Computed values

| Compound | Symmetry | System | Functional | Remark | Conduction-band DOS effective mass from HSE06 [m₀] |
|---|---|---|---|---|---|
| LaLuO3 | Pnma | - | HSE06 with spin-orbit coupling where it matters, at 300 K | - | 3.87 |
| InTa3O9 | C2/c, no. 15 | - | HSE06 with spin-orbit coupling where it matters, at 300 K | - | 3.54 |
| Ge2N3H | Cmc21, no. 36 | - | HSE06 with spin-orbit coupling where it matters, at 300 K | - | 0.31 |
| Sr4In6O13 | Iba2 | - | HSE06 with spin-orbit coupling where it matters, at 300 K | - | 0.34 |
| PrIO5 | C2/c, no. 15 | carriers: electrons | HSE06 with spin-orbit coupling where it matters, at 300 K | without spin-orbit coupling | 0.58 |
| MgCdGe2P4 | I-4, no. 82 | carriers: electrons | HSE06 with spin-orbit coupling where it matters, at 300 K | - | 0.74 |
| MgHgO2 | R-3m, no. 166 | - | HSE06 with spin-orbit coupling where it matters, at 300 K | - | 1.94 |
| GdInO3 | P63cm | carriers: electrons | HSE06 with spin-orbit coupling where it matters, at 300 K | without spin-orbit coupling | 0.31 |
| CuTaO3 | Cmcm, no. 63 | - | HSE06 with spin-orbit coupling where it matters, at 300 K | - | 1.16 |
| Dy2ScNbO7 | Imma, no. 74 | - | HSE06 with spin-orbit coupling where it matters, at 300 K | without spin-orbit coupling | 0.96 |
| strontium tellurite (SrTeO3) | P21/c, no. 14 | - | HSE06 with spin-orbit coupling where it matters, at 300 K | - | 2.21 |
| Ag2CdSiO4 | I-4, no. 82 | - | HSE06 with spin-orbit coupling where it matters, at 300 K | - | 0.35 |
| ScAlO3 perovskite | Pnma | - | HSE06 with spin-orbit coupling where it matters, at 300 K | - | 6.66 |